GGA-PBE gives Ti3Mn3Si8 (space group Pmm2) a magnetization M of 0.00 μ_B/atom.